First-principles data

r²SCAN+rVV10 gives tetragonal Sr3Cl2F4 [I4/mmm] a volume of 18 Å³/atom. the study of a defect in HSE06 (with r²SCAN+rVV10's lattice and size correction) predicts that Br at the Te position (Br_Te) in trigonal Al3YTe6 [P-31c] has a Br's donor level below the conduction-band bottom, by HSE06 of 0.51 eV, a defect's acceptor level by HSE06, above the valence-band top of 2.11 eV and a defect's deepest level by HSE06, from the nearer band edge of 0.51 eV. r2SCAN predicts that tetragonal SnZn3Li2S6(103) surface [P-421m] has a surface energy of 0.5 J/m2. G₀W₀@r²SCAN (with r²SCAN's spin-orbit coupling added) predicts that rhombohedral CdCN2 [R-3m] has a calculated least direct gap by G0W0 with spin-orbit coupling of 4.17 eV and a calculated excess of the least direct gap over the band gap by G0W0 with spin-orbit coupling of 0.00 eV. r2SCAN gives cubic TaAg3Te4(310) surface [P-43m] (remark: may be polar) a surface energy of 0.4 J/m2. r²SCAN+rVV10 predicts that orthorhombic Ti4AlGe2AsO16 [Pmma] has a shear modulus of 134 GPa and a Young's modulus of 341 GPa. r2SCAN gives monoclinic Tm13Te20 [P2/m] (remark: 4f moments left out) a net magnetic moment of 0.0 μB/atom. r2SCAN gives rhombohedral Ti6Hf2ScN9 [R-3] a density of 7.40 g/cm³, an energy above competing phases of 27 meV/atom, a cohesive energy of 6.84 eV/atom and a states at Fermi level of 0.36 per eV per atom. HSE06 predicts that CuAu-ordered AlGaAs2 has a calculated band gap of 1.9 eV. r2SCAN gives trigonal ReB3 [P-3m1] a net magnetic moment of 0.0 μB/atom. r2SCAN gives orthorhombic MnB4 [Pnnm] a shear modulus of 263 GPa and a Young's modulus of 602 GPa. r2SCAN gives tetragonal Pt3Ge [I4/mcm] a volume of 15 Å³/atom.